First-principles data

When a Hf-on-Y substitution in bixbyite Y2O3 (charge -1, on the Y site with 6 O at 2.25 to 2.33 Å, atom: Y with 6 O at 2.24 to 2.46 Å, 3.5 Å from the defect) is calculated with r2SCAN ΔSCF (remark: such values missed their lab check, which had only other elements), the Y 3d core-level shift relative to the same site in the perfect crystal is -1.01 eV, the Y 3d core-level shift with respect to the site-averaged pristine bulk value is -1.04 eV, the initial-state Y 3d binding-energy shift with respect to the corresponding site in the pristine crystal is -0.46 eV and the final-state contribution to the Y 3d core-level shift relative to the same site in the perfect crystal is -0.55 eV.
When Al on Ti's site next to Y on Ti's site in anatase TiO2 [I41/amd] (charge 0, atom: Y with 6 O at 2.11 to 2.28 Å, part of the defect) is calculated with PBEsol ΔSCF on r2SCAN geometries (remark: such values missed their lab check, which had only other elements), the Y 3d core-level shift with respect to Y_Ti in the -1 charge state is 0.72 eV.
We ran HSE06 ΔSCF on r2SCAN geometries on an Y-on-La substitution complexed with a Zr-on-La substitution in hexagonal La2O3 [P-3m1, no. 164] (charge +1, on the O site with 4 La at 2.37 to 2.45 Å, atom: Y with 7 O at 2.27 to 2.67 Å, part of the defect) (remark: such values missed their lab check, which had only other elements) and found that its Y 3d core-level shift with respect to Y_La in the 0 charge state is -0.09 eV.
When an Y-on-Al substitution complexed with an Al vacancy defect in 2H-AlN (charge -3, atom: Y with 5 N at 2.08 to 2.48 Å, part of the defect) is calculated with r2SCAN ΔSCF (remark: such values missed their lab check, which had only other elements), the Y 3d core-level shift with respect to Y_Al in the 0 charge state is -1.54 eV, the initial-state contribution to the Y 3d core-level shift relative to substitutional Y on the Al site in charge state 0 is -1.52 eV and the core-hole screening contribution to the Y 3d binding-energy shift with respect to substitutional Y_Al with charge 0 is -0.02 eV.
When a Ga-on-Al substitution complexed with an Y-on-Al substitution in sapphire (Al2O3) (charge 0, atom: Y with 6 O at 2.07 to 2.28 Å, part of the defect) is calculated with HSE06 ΔSCF on r2SCAN geometries (remark: such values missed their lab check, which had only other elements), the Y 3d core-level shift with respect to Y_Al in the 0 charge state is -0.01 eV.